Computed values

individual Ni atom on a free-standing 1H-WS2 membrane with a defect cut from its upper face by removing one W and three S atoms bonded to it, adatom binding site reached from the lower side by r2SCAN+rVV10 (remark: this method missed its lab check) => z (mid-plane of the sheet = 0) -0.41 Å
Hf/GaS monolayer with one upper-face S monovacancy (one Hf atom, no substrate), at its energetically most favourable site by r2SCAN+rVV10 => z (mid-plane of the sheet = 0) -1.46 Å, Bader charge of Hf 1.85 e, Hirshfeld-partitioned spin magnetization on Hf 0.00 Bohr magnetons, M_tot 0 Bohr magnetons, distance of closest approach between Hf and S atoms 2.40 Å, distance of closest approach between Hf and Ga atoms 2.58 Å
one Al atom on free-standing monolayer GaS with one S vacancy in the upper face, where it lands from above by r2SCAN+rVV10 (remark: this method missed its lab check) => z (mid-plane of the sheet = 0) 3.75 Å
individual Li atom on a free-standing 1H-MoS2 membrane with a defect cut from its upper face by removing one Mo and three S atoms bonded to it, adatom binding site reached from the lower side by r2SCAN+rVV10 (remark: this method missed its lab check) => z (mid-plane of the sheet = 0) -2.22 Å
individual Sn atom on a free-standing 1H-MoS2 membrane with a defect cut from its upper face by removing one Mo and three S atoms bonded to it, transition-state structure for through-plane migration across the sheet by r2SCAN+rVV10 => z (mid-plane of the sheet = 0) 1.29 Å, Bader charge of Sn 0.58 e, Hirshfeld-partitioned spin magnetization on Sn 0.28 Bohr magnetons, M_tot 2 Bohr magnetons, distance of closest approach between Sn and S atoms 2.61 Å, distance of closest approach between Sn and Mo atoms 2.80 Å
individual Cr atom on a free-standing 1H-MoS2 membrane with a defect cut from its upper face by removing one Mo and three S atoms bonded to it, adsorption from the upper side, relaxed by r2SCAN+rVV10 (remark: this method missed its lab check) => z (mid-plane of the sheet = 0) 0.05 Å
Zn adatom on a free-standing 1H-MoS2 monolayer with a nearest-neighbour S divacancy in the top layer, transition-state structure for through-plane migration across the sheet by r2SCAN+rVV10 => z (mid-plane of the sheet = 0) -0.81 Å, Bader charge of Zn 0.37 e, Hirshfeld-partitioned spin magnetization on Zn 0.00 Bohr magnetons, M_tot 0 Bohr magnetons, distance of closest approach between Zn and S atoms 2.12 Å, distance of closest approach between Zn and Mo atoms 2.40 Å
one Sb atom on free-standing monolayer 1T-SnS2 with one S vacancy in the upper face, where it lands from below by r2SCAN+rVV10 (remark: this method missed its lab check) => z (mid-plane of the sheet = 0) -2.37 Å
one Ag atom on free-standing monolayer 1H-MoS2 with one S vacancy in the upper face, at 4% biaxial tension, where it lands from above by r2SCAN+rVV10 (remark: this method missed its lab check) => z (mid-plane of the sheet = 0) 1.94 Å
individual Li atom on a free-standing 1H-MoSe2 membrane with a defect cut from its upper face by removing one Mo and three Se atoms bonded to it, transition-state structure for through-plane migration across the sheet by r2SCAN+rVV10 => z (mid-plane of the sheet = 0) -0.76 Å, Bader charge of Li 0.86 e, Hirshfeld-partitioned spin magnetization on Li 0.02 Bohr magnetons, M_tot 1 Bohr magnetons, distance of closest approach between Li and Se atoms 2.36 Å, E_def(sheet) 0.63 eV
one In atom on free-standing monolayer 1H-MoTe2 with one Te vacancy in the upper face, where it lands from below by r2SCAN+rVV10 (remark: this method missed its lab check) => z (mid-plane of the sheet = 0) -4.09 Å
one Rh atom on free-standing monolayer h-BN with a Stone-Wales defect, at the transition state for passing through by r2SCAN+rVV10 (remark: the atom heals the defect) => z (mid-plane of the sheet = 0) 2.22 Å, Bader charge of Rh 0.21 e, Hirshfeld-partitioned spin magnetization on Rh 0.84 Bohr magnetons, M_tot 1 Bohr magnetons, distance of closest approach between Rh and N atoms 1.92 Å, E_def(sheet) 0.76 eV
one titanium atom on free-standing monolayer 1H-MoS2 with oxygen in place of one sulfur of the upper face, adsorption from the upper side, relaxed by r2SCAN+rVV10 (remark: this method missed its lab check) => z (mid-plane of the sheet = 0) 2.15 Å
individual Rh atom on a free-standing 1H-MoS2 membrane with a defect cut from its upper face by removing one Mo and three S atoms bonded to it, transition-state structure for through-plane migration across the sheet by r2SCAN+rVV10 (remark: the top is a crossing of two electronic states) => z (mid-plane of the sheet = 0) -0.18 Å, Bader charge of Rh 0.00 e, Hirshfeld-partitioned spin magnetization on Rh 0.41 Bohr magnetons, M_tot 3 Bohr magnetons, distance of closest approach between Rh and S atoms 2.28 Å, distance of closest approach between Rh and Mo atoms 3.09 Å
Zr/1T-PtSe2 monolayer with one upper-face Se monovacancy (one Zr atom, no substrate), adatom binding site reached from the lower side by r2SCAN+rVV10 (remark: this method missed its lab check) => z (mid-plane of the sheet = 0) -2.27 Å
one K atom on free-standing monolayer 1H-WSe2 with one W vacancy, where it lands from below by r2SCAN+rVV10 (remark: this method missed its lab check) => z (mid-plane of the sheet = 0) -4.07 Å
one iron atom on free-standing monolayer 1H-MoTe2 with oxygen in place of one tellurium of the upper face, at its energetically most favourable site by r2SCAN+rVV10 => z (mid-plane of the sheet = 0) 0.85 Å, Bader charge of Fe 0.52 e, Hirshfeld-partitioned spin magnetization on Fe 2.51 Bohr magnetons, M_tot 2 Bohr magnetons, distance of closest approach between Fe and O atoms 1.86 Å, distance of closest approach between Fe and Mo atoms 2.29 Å
individual Rh atom on a free-standing 1H-WS2 membrane with a defect cut from its upper face by removing one W and three S atoms bonded to it, adsorption from the upper side, relaxed by r2SCAN+rVV10 (remark: this method missed its lab check) => z (mid-plane of the sheet = 0) -0.03 Å
one V atom on free-standing monolayer 1H-MoS2 with one S vacancy in the upper face, at the transition state for passing through by r2SCAN+rVV10 => z (mid-plane of the sheet = 0) -0.30 Å, Bader charge of V 1.13 e, Hirshfeld-partitioned spin magnetization on V 0.19 Bohr magnetons, M_tot 1 Bohr magnetons, distance of closest approach between V and S atoms 2.28 Å, distance of closest approach between V and Mo atoms 2.29 Å
one K atom on free-standing monolayer 1H-MoS2 with O in place of one S of the upper face, where it lands from below by r2SCAN+rVV10 (remark: this method missed its lab check) => z (mid-plane of the sheet = 0) -4.05 Å
Au single atom + V_S(top) in free-standing 1H-TaS2 monolayer, adsorption from the upper side, relaxed by rev-vdW-DF2 (remark: the same calculation in r2SCAN+rVV10 missed its lab check) => z (mid-plane of the sheet = 0) 1.75 Å
free-standing 1H-MoS2 monolayer with one top-face S monovacancy and a single Ne atom on the sheet, at the TS for diffusion through the layer by r2SCAN+rVV10 => height above the sheet's mid-plane -0.66 Å, lateral separation from the defect centre 1.83 Å, Bader charge on Ne -0.12 e, smallest separation between the guest neon and any molybdenum atom of the host sheet 2.17 Å, pore dilation (average lateral displacement of the closest sheet atoms away from the guest species) 0.29 Å, maximum displacement of the membrane atoms 0.36 Å
free-standing 1H-WS2 monolayer with one top-face S monovacancy and a single Ar atom on the sheet, in its physisorption well on the upper side by r2SCAN+rVV10 => height above the sheet's mid-plane 4.07 Å, lateral separation from the defect centre 0.03 Å, Bader charge on Ar -0.01 e, smallest separation between the guest argon and any tungsten atom of the host sheet 4.41 Å, smallest separation between the guest argon and any sulfur atom of the host sheet 3.91 Å, maximum displacement of the membrane atoms 0.01 Å
individual Au atom on a free-standing 1H-MoS2 membrane with a defect cut from its upper face by removing one Mo and three S atoms bonded to it, at its energetically most favourable site by r2SCAN+rVV10 => z (mid-plane of the sheet = 0) -0.25 Å, Bader charge of Au -0.10 e, Hirshfeld-partitioned spin magnetization on Au 0.01 Bohr magnetons, M_tot 1 Bohr magnetons, distance of closest approach between Au and S atoms 2.33 Å, distance of closest approach between Au and Mo atoms 2.88 Å
one Sn atom on free-standing monolayer GaS with one S vacancy in the upper face, where it lands from below by r2SCAN+rVV10 (remark: this method missed its lab check) => z (mid-plane of the sheet = 0) -4.36 Å
one Al atom on free-standing monolayer 1H-MoS2 with one S vacancy in the upper face, at the transition state for passing through by r2SCAN+rVV10 => z (mid-plane of the sheet = 0) 0.16 Å, Bader charge of Al 2.19 e, Hirshfeld-partitioned spin magnetization on Al 0.01 Bohr magnetons, M_tot 1 Bohr magnetons, distance of closest approach between Al and S atoms 2.18 Å, distance of closest approach between Al and Mo atoms 2.38 Å
one tungsten atom on a suspended hexagonal BN single layer with one nitrogen monovacancy, adsorption from the upper side, relaxed by r2SCAN+rVV10 (remark: this method missed its lab check) => z (mid-plane of the sheet = 0) 1.74 Å
individual Co atom on a free-standing 1H-WS2 membrane with a defect cut from its upper face by removing one W and three S atoms bonded to it, adsorption from the upper side, relaxed by r2SCAN+rVV10 (remark: this method missed its lab check) => z (mid-plane of the sheet = 0) -0.26 Å
one niobium atom on free-standing monolayer 1H-MoS2 with oxygen in place of one sulfur of the upper face, adatom binding site reached from the lower side by r2SCAN+rVV10 (remark: this method missed its lab check) => z (mid-plane of the sheet = 0) -2.95 Å
K/InSe monolayer with one upper-face Se monovacancy (one K atom, no substrate), adatom binding site reached from the lower side by r2SCAN+rVV10 (remark: this method missed its lab check) => z (mid-plane of the sheet = 0) -4.94 Å
one Mo atom on free-standing monolayer 1H-MoS2 with one S vacancy in the upper face, at 2% biaxial tension, where it lands from below by r2SCAN+rVV10 (remark: this method missed its lab check) => z (mid-plane of the sheet = 0) -2.94 Å
Zr single atom + V_S(top) in free-standing 1H-TaS2 monolayer, transition-state structure for through-plane migration across the sheet by rev-vdW-DF2 => z (mid-plane of the sheet = 0) 1.44 Å, Bader charge of Zr 1.74 e, Hirshfeld-partitioned spin magnetization on Zr 0.00 Bohr magnetons, M_tot 0 Bohr magnetons, distance of closest approach between Zr and S atoms 2.48 Å, distance of closest approach between Zr and Ta atoms 2.83 Å